- tetragonal AlZr4 (space group I4/m, no. 87): r²SCAN NN Zr–Zr separation 3.01 Å, minimum zirconium–aluminum bond distance d_min 3.09 Å
- monoclinic C2H6N8O3Pb (space group P2_1/c, no. 14): r2SCAN+rVV10 minimum oxygen–hydrogen bond distance d_min 0.98 Å, NN N–N separation 1.31 Å, minimum carbon–nitrogen bond distance d_min 1.33 Å, minimum lead–oxygen bond distance d_min 2.59 Å
- tetragonal AlAgCa4 (space group P4/mmm, no. 123): r²SCAN minimum calcium–silver bond distance d_min 3.18 Å, minimum calcium–aluminum bond distance d_min 3.22 Å
- orthorhombic Pt2YSr (space group Pmn2_1, no. 31): r²SCAN NN Pt–Pt separation 2.86 Å, minimum yttrium–platinum bond distance d_min 2.90 Å, minimum strontium–platinum bond distance d_min 3.13 Å
- Ba6AuI3Br2 (space group C2/m): r2SCAN+rVV10 minimum barium–gold bond distance d_min 3.22 Å, minimum barium–bromine bond distance d_min 3.33 Å, minimum barium–iodine bond distance d_min 3.50 Å
- monoclinic Ag2CsClF2 (space group P2_1/m, no. 11): r2SCAN+rVV10 minimum silver–fluorine bond distance d_min 2.29 Å, minimum silver–chlorine bond distance d_min 2.61 Å, minimum cesium–fluorine bond distance d_min 2.83 Å
- Pr2Pd2Pb (space group P4/mbm): r²SCAN NN Pd–Pd separation 2.77 Å, minimum praseodymium–palladium bond distance d_min 2.98 Å, minimum palladium–lead bond distance d_min 3.17 Å
- triclinic C10H10N2NaO4ReS2 (space group P-1, no. 2): r2SCAN+rVV10 minimum oxygen–hydrogen bond distance d_min 0.97 Å, minimum carbon–hydrogen bond distance d_min 1.08 Å, minimum carbon–oxygen bond distance d_min 1.23 Å, minimum carbon–nitrogen bond distance d_min 1.36 Å, NN C–C separation 1.39 Å, minimum rhenium–oxygen bond distance d_min 1.70 Å
- orthorhombic LaCa2Se3 (space group Immm, no. 71): r2SCAN+rVV10 minimum calcium–selenium bond distance d_min 2.93 Å, minimum lanthanum–selenium bond distance d_min 2.99 Å
- monoclinic Mn5ZrP3 (space group P2_1/m, no. 11): r²SCAN minimum manganese–phosphorus bond distance d_min 2.29 Å, minimum zirconium–phosphorus bond distance d_min 2.74 Å
- monoclinic Rh2Co3Se8 (space group C2/m, no. 12): r²SCAN minimum cobalt–selenium bond distance d_min 2.35 Å, minimum rhodium–selenium bond distance d_min 2.45 Å
- monoclinic InNi2Y4Si4 (space group C2/m, no. 12): r²SCAN minimum nickel–silicon bond distance d_min 2.31 Å, minimum indium–silicon bond distance d_min 2.86 Å, minimum yttrium–silicon bond distance d_min 2.90 Å